{"formula": "m-hafnium oxide", "case": "Sr(Hf)–H(i) complex, in its lowest form at each charge", "xc": "HSE06", "remark": "the pair may not be bound; not checked against measurements", "transition level (1-/3-) above E_v [eV]": 4.49, "pressure coefficient of the (-1/-3) charge transition level with respect to the valence band edge [meV/GPa]": 9, "pressure coefficient of E_C − ε(-1/-3) [meV/GPa]": -8}
{"formula": "amorphous In-Ga oxide (In:Ga = 1:2)", "case": "In atom (with a share of the trapped electrons; neighbours O at 2.22, 2.24, 2.25 and 2.31 Å; nearest metal Ga at 2.75 Å; 1.69 Å from the defect) at an O vacancy holding one H (charge -1; as H on metal; the missing O was bonded to 1 In and 2 Ga; nearest metals Ga at 1.6 Å, In at 1.7 Å, Ga at 2.1 Å, Ga at 3.2 Å and Ga at 3.8 Å)", "xc": "r2SCAN ΔSCF", "remark": "not checked against measurements; a learned potential made the glass; metals trap two of the electrons, and in HSE06 such forms are almost never as stable as charge +1; without the cell's charged background, about 0.2 eV higher per unit of positive charge", "In 3d core-level shift (CLS) from the mean In binding energy in the pristine film [eV]": -0.36}
{"formula": "SiH2CH3/CoSi(100) (Co/Si termination, acac precoverage 2.6 × 10¹⁴ cm⁻²)", "case": "1.56 nm² cell, acac: acetylacetonate", "xc": "optB88-vdW//rev-vdW-DF2", "remark": "the same calculation in rev-vdW-DF2 missed its lab check on clean surfaces", "formation energy taking CH4(g), SiH4(g) and H2(g) as reference states [eV]": 0.19}
{"formula": "the gas-phase protolysis WO(OH)3Cl + H2O → WO(OH)4 + HCl", "xc": "r2SCAN-D4//ωB97X-D3(BJ)", "remark": "the same calculation in ωB97M-V missed its lab check on transition metals' reaction enthalpies", "enthalpy change from reactants to products at 298 K [kJ/mol]": 22.9}
{"formula": "Ti(0001) with 3.4 Cl per nm² on its terrace", "case": "etch step *TiCl3 + *Cl → TiCl4(g) (the Ti is an adatom, and takes Cl from the terrace), 1.19 nm² cell", "xc": "RPBE//r2SCAN+rVV10", "remark": "not checked against measurements; its electronic state is in doubt; r2SCAN+rVV10's magnetism here may be an artefact; the products lie above the transition state; the saddle covers only part of the step", "activation energy [eV]": 0.30, "overall energy barrier, desorption included (largest energy rise from any state to any later state) [eV]": 3.49}
{"formula": "the reaction SiH3N(CH3)2* → SiH2N(CH3)2* + H* on Si-terminated PtSi(011) (axes b < a < c) precovered with 3.8 CH2CHCH2 per nm²", "case": "1.58 nm² cell", "xc": "optB88-vdW//rev-vdW-DF2", "remark": "the same calculation in rev-vdW-DF2 missed its lab check on clean surfaces' barriers; it binds differently on the clean surface", "change in transition-state energy from the clean surface, with both energies relative to the gas [eV]": 0.82}
{"formula": "titanium diboride", "sg": "P6/mmm", "case": "vacancy-assisted iridium migration, on Ti's site, paired with a vacancy of Ti", "xc": "PBEsol on r2SCAN geometries", "remark": "not checked against measurements; activation energies built on it missed their lab check", "E_m in the (001) plane [eV]": 5.75, "upper bound on the migration barrier for three-dimensional diffusion [eV]": 9.11, "E_saddle,max (solute hops) − E_min (solute–vacancy pair) [eV]": 4.58}
{"formula": "an O vacancy near the interface of Hf0.5Zr0.5O2/SiO2 on Si(001)", "case": "0.1 Å into the amorphous SiO2 from interface 2, the first interface of SiO2 with Hf0.5Zr0.5O2, at a site bonded to 1 Hf + 1 Si + 1 Zr", "xc": "r2SCAN", "remark": "one site in one model; the same calculation in HSE06 missed its lab check", "+1/0 CTL with respect to the VBM of Si [eV]": 0.74}
{"formula": "one adsorbed zirconium atom at a step with a triangular microfacet (B type) on the (111) surface of platinum", "xc": "RPBE", "remark": "the same calculation in r2SCAN+rVV10 missed its lab check on barriers; the adatom is metastable, as it's lower once it enters or rearranges the surface", "energy barrier for adatom hops across the upper terrace [eV]": 0.164, "Ehrlich–Schwoebel barrier for hopping (step-descent saddle energy minus terrace saddle energy) [eV]": 0.817}
{"formula": "nickel monosilicide", "sg": "Pnma", "case": "random substitution of silicon by aluminum, 6.2 per 100 lattice sites, or 12% of the Si sites", "xc": "PBEsol", "Fermi-level DOS per atom [states/(eV atom)]": 0.24}
{"formula": "bare Ir(111)", "case": "ordered monolayer of the phosphonic acid C12H27O3P (R-PO(OH)2 → RPO3* + H2, R = dodecyl), 3.93 molecules per nm², 1 per cell", "xc": "optB88-vdW on rev-vdW-DF2 geometries", "remark": "not checked against measurements; a thicker slab probably binds a little more strongly", "monolayer formation energy per molecule from the uncoated substrate and the vapor (negative values favorable) [eV]": -2.26}
{"formula": "free-standing wurtzite (P6_3mc) ZnO(0001) slab with 7 cation layers", "case": "2×2 cell, with 2 × (OH⁻ added on the positive face and H⁺ added on the negative face), doped with 1 Ca for Zn per 36 Å² cell, dopants in the outermost cation layer at the polarization's negative face", "xc": "r2SCAN+rVV10", "remark": "this method missed its lab check", "segregation energy per Ca atom from the film center, negative if favored [eV per Ca]": -0.189}
{"formula": "OH-terminated α-cristobalite SiO2(101) with 4.9 single Si-OH groups per nm²", "case": "band of the O-H stretch of hydrogen-bonded OH bonded to Hf and Si (one mode per cell) at the reacting site after the step Ge-O-H* + HfCl4 → Ge-O-HfCl3* + HCl (earlier: GeCl4 binds at O-H and loses Cl as HCl, then H2O replaces the grafted group's Cl with OH, releasing HCl (three times)), 1.6 nm² cell", "xc": "rev-vdW-DF2", "remark": "the product may have lower forms", "average length of the stretching bonds [Å]": 1.002}
{"formula": "IrAl", "sg": "Pm-3m", "case": "vacancy-assisted ruthenium migration, starting from Ru on Al's site and a vacancy of Al, whose lowest pair has Ru moved to Ir's site", "xc": "r2SCAN", "Bader charge on Ru in the most stable configuration [e]": -1.35, "local magnetic moment on Ru in the most stable configuration [μ_B]": 0, "ΔV_rel (ground state) [Å^3]": -4.1, "shortest Ru-Al distance in the lowest-energy state [Å]": 2.53, "shortest Ru-Ir distance in the lowest-energy state [Å]": 2.57}
{"formula": "amorphous Al2O3 with fluorine, reconstructed", "case": "one impact of a neutral 25 eV Ar atom, incident along the normal, on a line that passes 1.32 Å from F 0.7 Å above the top and 1.45 Å from Al 0.5 Å below the top, slab at 0 K, depths below the host's highest atom, negative above it", "xc": "r2SCAN molecular dynamics", "remark": "one trajectory, not a mean; a learned potential made the glass", "projectile kinetic energy at 37 fs [eV]": 9.52, "projectile kinetic energy at 42.1 fs [eV]": 6.24, "projectile kinetic energy at 72.7 fs [eV]": 2.41, "projectile kinetic energy at 108.1 fs [eV]": 3.23, "projectile kinetic energy at 122.8 fs [eV]": 3.60, "projectile kinetic energy at 153.3 fs [eV]": 3.82}
{"formula": "SiO2 on Si0.75Ge0.25(001) strained to Si", "case": "Si dangling bond (backed by two Si and one Ge, a centre of the Pb family) near the interface, 0.9 Å into the Si0.75Ge0.25 from interface 1, total charge 0, reaction: Si-H + NH3 → Si-NH2 + H2", "xc": "r2SCAN+rVV10", "remark": "one path at one site in one model; not checked against measurements", "ΔE‡ (forward) [eV]": 1.42, "barrier height for the reverse reaction [eV]": 1.27, "reaction energy, ΔE [eV]": 0.14}
{"formula": "ordered PbZr0.5Ti0.5O3", "sg": "R3m", "case": "Co(Zr) defect", "xc": "r2SCAN", "remark": "this charge state isn't settled", "Co–O nearest-neighbour bond length for charge -1 [Å]": 1.89, "distance of the Co atom from the lattice site, charge -1 [Å]": 0.24, "Co–O nearest-neighbour bond length for charge -2 [Å]": 2.01, "distance of the Co atom from the lattice site, charge -2 [Å]": 0.12, "Co–O nearest-neighbour bond length for charge -3 [Å]": 2.08, "distance of the Co atom from the lattice site, charge -3 [Å]": 0.19}
{"formula": "reaction Ni(CH2CHCH2)(Cp)* → Ni(CH2CHCH2)* + (Cp)* on Ni-terminated δ-Ni2Si(100) (axes b < a < c) precovered with 4.8 I per nm²", "case": "1.05 nm² cell", "xc": "rev-vdW-DF2", "remark": "the layer rearranges into a higher form than its reference, and a lower one may exist", "Ni–C distance in the transition state, breaking bond [Å]": 2.59, "absolute value of the transition-state imaginary frequency, frozen slab [cm^-1]": 42, "net Bader charge of the adsorbate at the transition state [e]": -0.34, "ZPE correction to the forward barrier [eV]": -0.08}
{"formula": "clean Ge(100)-p(2×2) with buckled dimers", "case": "surface Ge atom (bonded to 3 Ge, and to Ti of the adsorbate; 0.4 Å below the adsorbate-free surface's top heavy atom) beside the adsorbed product of the step TiCl4 → TiCl3* + Cl*, coverage 0.78 per nm²", "xc": "r2SCAN+rVV10", "remark": "the product may have lower forms", "shortest Ge–Ge bond length [Å]": 2.46, "maximum Ge–Ge bond length [Å]": 2.53, "d(Ge–Ti_ads) [Å]": 2.50}
{"formula": "short-circuited TiN(111)/wz-Al0.67Sc0.33N(0001)/TiN(111) heterostructure with each electrode terminated by its Ti plane", "case": "8 cation planes thick, ordered alloy with zigzag chains of the rarer cation, rock-salt TiN strained to fit the film, abrupt single-domain model, polarized from bottom to top, with one N vacancy in the layer of cation plane 4 from the bottom, one per 55 Å², neutral cell, planes counted from the interface that the polarization points away from", "xc": "r2SCAN+rVV10", "remark": "not checked against measurements; the electrode is strained by up to 5.6%", "out-of-plane polar cation–anion displacement in cation layer 7 [Å]": 0.56, "out-of-plane polar cation–anion displacement in cation layer 8 [Å]": 0.60}
{"formula": "ordered Ga0.75Al0.25P", "sg": "P-43m", "case": "Cu(i) defect, an ordered alloy", "xc": "DD-RSH-CAM", "remark": "this charge state isn't settled", "Cu–P nearest-neighbour bond length for charge +1 [Å]": 2.40, "Cu–P nearest-neighbour bond length for charge 0 [Å]": 2.41}
{"formula": "amorphous In-Zn-O with In:Zn = 1:5", "case": "Zn atom (bonded to 4 O; 2.33 Å from the defect) at an O vacancy (charge +2; the missing O was bonded to 4 Zn; nearest metals Zn at 2.2 Å, Zn at 2.2 Å, Zn at 2.3 Å, Zn at 2.6 Å and In at 2.9 Å)", "xc": "LAK on r2SCAN geometries", "remark": "such values missed their lab check; a learned potential made the glass", "C_Q (e²qQ/h) of ⁶⁷Zn [MHz]": 24.5}
{"formula": "aluminum nitride", "case": "Zr(Al)–V(Al) complex, charge 0, spin 1, about Cs symmetry, nucleus: Zr with 5 N at 1.95 to 2.57 Å, part of the defect, 4.27 Å from the atom with the most spin", "xc": "DD-PBE0 on HSE06 geometries", "remark": "the sign means little, as η is near 1", "quadrupolar coupling constant of ⁹¹Zr [MHz]": -38.0}
{"formula": "elementary step WOF4* → WOF3* + F* on the Si termination of tetragonal WSi2(112) at 12.1 nm⁻² O precoverage", "case": "1.24 nm² cell", "xc": "harmonic transition-state theory on optB88-vdW//rev-vdW-DF2", "remark": "the same calculation in rev-vdW-DF2 missed its lab check on clean surfaces' barriers; the surface itself rearranges; the layer rearranges into a higher form than its reference, and a lower one may exist; the barrier may be too high, as the path starts above the reactants' lowest state; may include a further rebuilding of the surface; DFT didn't follow the whole path; an earlier saddle may be higher", "log10 of the reverse rate coefficient in s⁻¹ per surface site at 300 °C, for unit coverages of the reacting species": -1.7}